Calculated properties

With LAK, we obtain for TiTaRe₄ (F4̄3m) (remark: doubtful: it includes the strain energy of another functional's geometry) a formation energy from the elements of -0.24 eV/atom.
With DFT (PBEsol), we obtain for CaPbSeO6 (P312) a formation energy from the elements of -1.35 eV/atom.